DFT results

formula & symmetry & theory & remark & static dielectric constant & expt. \\
\hline
ordered AlSb$_{0.25}$As$_{0.75}$ & P$\bar{4}$3m, no. 215 & PBE & doubtful: the k-mesh, or the interpolation on it, may be too coarse & 13 & - \\
ordered Sn$_{0.5}$Ge$_{0.5}$O$_2$ & F222, no. 22 & PBEsol & doubtful & 14 & - \\
Mg3ZnS4 & Cmmm & PBEsol & - & 22 & - \\
lithium silver chloride LiAgCl$_2$ & P4/mmm, no. 123 & PBEsol & - & 38 & - \\
Hf2SnGeO8 & Immm & PBE & - & 20 & - \\
yttrium orthoniobate & P2/c, no. 13 & PBEsol & - & 17 & - \\
lithium silver chloride Li$_3$AgCl$_4$ & Pm$\bar{3}$m, no. 221 & PBEsol & - & 21 & - \\
zinc-blende ZnS & - & PBEsol & - & 9 & static permittivity 8 (polycrystal, hot-pressed, at 8.5-12 GHz) \\
Al2GaBAs4 & P-42m & PBEsol & doubtful & 14 & - \\
tantalum niobium oxide TaNbO$_5$ & Cm, no. 8 & PBE & - & 23 & - \\
InAl2PAs2 & I-4m2 & PBEsol & doubtful & 13 & - \\
magnesium platinum oxide Mg$_2$Pt$_3$O$_8$ & R$\bar{3}$m, no. 166 & PBEsol & - & 10 & - \\